Zr2Sn3S10 (space group P-3m1), Sn-site Bi (Bi(Sn)) (site 2 of 2), 1 of 9 replaced | RS-DDH (remark: doubtful) | total spin moment per cell: 0.500 Bohr magnetons | highest spin magnetic moment among all atomic sites: 0.049 Bohr magnetons
CdZn2S3 (space group P63mc), Zn-site Al (Al(Zn)) (site 2 of 2), 1 of 16 replaced | PBEsol (remark: doubtful: the moment doesn't fit the electron count, so bands are partly filled on this k-mesh) | total spin moment per cell: 0.520 Bohr magnetons | highest spin magnetic moment among all atomic sites: 0.024 Bohr magnetons
Ca2Al2Se5 (space group P-3m1), P substituting for Se (6-fold site), 1 in 20 | PBEsol+D3(BJ) (remark: doubtful: the moment doesn't fit the electron count, so bands are partly filled on this k-mesh) | total spin moment per cell: 0.555 Bohr magnetons | highest spin magnetic moment among all atomic sites: 0.118 Bohr magnetons
Fr2NaTlCl6 (space group Fm-3m), neutral Na antisite on the Tl site (Na(Tl)), 40-atom supercell | PBEsol (remark: doubtful: the cell's symmetry or starting geometry may have kept it from a lower structure) | total spin moment per cell: 2 Bohr magnetons | highest spin magnetic moment among all atomic sites: 0.221 Bohr magnetons
Ga2Al4As3Sb3 (space group P3m1), neutral Ga antisite on the As site (Ga(As)) (next to 1 Al and 3 Ga), 48-atom supercell | HISS (remark: doubtful) | total spin moment per cell: 2 Bohr magnetons
Ca3Al3Si2SbO14 (space group P321), O-site F (F(O)) (next to 1 Al and 1 Si), 1 of 42 replaced | PBEsol | total spin moment per cell: 1 Bohr magnetons | highest spin magnetic moment among all atomic sites: 0.168 Bohr magnetons
LaMnOTe2 (space group C2/m), I substituting for Te (3-fold site), 1 in 12 | HSE06 (remark: not the ground state) | total spin moment per cell: 26.99 Bohr magnetons | highest spin magnetic moment among all atomic sites: 4.394 Bohr magnetons
CsLaPbF6 (space group P3), neutral Li interstitial (Li(i)), 27-atom supercell | PBEsol | total spin moment per cell: 1 Bohr magnetons | highest spin magnetic moment among all atomic sites: 0.123 Bohr magnetons